DFT results

PET-OMat-S (machine-learned potential) run on WRu₂Al (P4/mmm, #123) finished: volume = 14.2 Å³ per atom
PBEsol run on CaAl₄ (I4/mmm, #139), Cd at the Ca position (CdCa), 1 in 9 finished: substitution energy E_sub = 2.02 eV
LDA run on Ge₃Sb₂SeTe₅ (P1, #1), Al at the Ge position (AlGe) (site 2 of 3), 1 in 9 (remark: doubtful: it includes the strain energy of another functional's geometry) finished: substitution energy E_sub = -0.47 eV
r2SCAN+rVV10 run on InAl2BP4 (R3m), Sn substituting for Al (site 1 of 2), 1 in 8 finished: substitution energy E_sub = 2.22 eV
DSH run on GaAl5P5As (P3m1), neutral P-on-As antisite, 48-atom cell finished: theoretical width of the largest electronic gap close to E_F = 2.237 eV, theoretical E_LUMO − E_HOMO = 2.237 eV
r2SCAN run on CsAlTe₃ (P2₁/c, #14), neutral interstitial Te (Teᵢ), 40-atom cell, from the pure elements (remark: doubtful: it includes the strain energy of another functional's geometry) finished: defect formation energy = 1.15 eV
HSE06 run on FrLi2As (Pmmn), (010) surface, 7.0 Å film finished: theoretical lowest direct bandgap = 1.391 eV
LDA run on PbZrF₆, (110) film, about 9 Å thick, with Cl for the outermost F finished: conduction band minimum below the vacuum level = 3.83 eV
r2SCAN run on Y₂Pd₆In (P3̄m1, #164) finished: volume = 18.8 Å³ per atom
PET-OMat-S (machine-learned potential) run on (101) ordered CoGe₀.₂Si₀.₈ surface (P4/m, #83), 9.7 Å film finished: surface energy γ = 1.22 J m-2
r2SCAN run on W₅Mo (C2/m, #12) finished: separation of the closest pair of atoms = 2.743 Å
optB88-vdW run on Y2CI2 (P-3m1), sheet, 2 layers finished: ionization potential (IP) = 5.36 eV
SOGGA run on (110) NiAl₄ surface (I4/mmm, #139), 7.8 Å film (remark: doubtful) finished: mean density of states in a window of roughly ±0.2 eV centred on E_F = 0.567 states/eV per atom
r2SCAN run on ordered SrMg₀.₈Zn₀.₂ (P4/mmm, #123), Ga at the Zn position (GaZn), 1 in 4 finished: substitution energy E_sub = -0.59 eV
PET-OMat-S (machine-learned potential) run on ordered BaSe₀.₂₅Te₀.₇₅ (Cmmm, #65), Sb at the Se position (SbSe), 1 in 4 finished: substitution energy E_sub = 2.59 eV
r2SCAN run on GaAl6P4As3 (Imm2), Ge substituting for P (site 2 of 2), 1 in 8 finished: substitution energy E_sub = 2.53 eV
PET-OMAD-S (machine-learned potential) run on Mg₂IrSi₂ (P4/mbm, #127), neutral Mg vacancy (VMg), 40-atom cell, from the pure elements finished: defect formation energy = 1.36 eV
LDA run on Hf₃RhCo₂Al₃ (P6̄2m, #189) (remark: doubtful: it includes the strain energy of another functional's geometry) finished: ΔH_f = -0.68 eV atom⁻¹
PBEsol run on SrPd₄In (F4̄3m, #216), neutral Sr-on-In antisite (SrIn), 24-atom cell finished: mean density of states in a window of roughly ±0.4 eV centred on E_F = 0.452 states/eV per atom
r2SCAN+rVV10 run on MnGaGe (P4/nmm, #129), Si at the Ge position (SiGe), 1 in 8 (remark: doubtful: the cells may be in different spin or electronic states, so their differences needn't come from the stated change) finished: mean density of states in a window of roughly ±0.4 eV centred on E_F = 0.419 states/eV per atom, spin polarization around the Fermi energy = 20.48 %, net spin magnetic moment per cell = 19.72 Bohr magnetons, maximum local spin moment = 2.861 Bohr magnetons
HSE06 run on Ir4InSe8 (I-4m2), Pt substituting for Ir, 1 in 8 finished: mean density of states in a window of roughly ±0.4 eV centred on E_F = 0.392 states/eV per atom
TM run on tau-MnAl, Sb at the Mn position (SbMn), 1 in 16 (remark: doubtful: it includes the strain energy of another functional's geometry) finished: substitution energy E_sub = 2.06 eV
r2SCAN run on NbSi₇C₈ (P4̄m2, #115) finished: lattice parameter a = 6.254 Å, unit-cell parameter c = 4.443 Å
HSE06 run on (010) Mg₆InBi₅ surface (P1̄, #2), 13.1 Å film (remark: doubtful: it includes the strain energy of another functional's geometry) finished: surface energy γ = 0.37 J m-2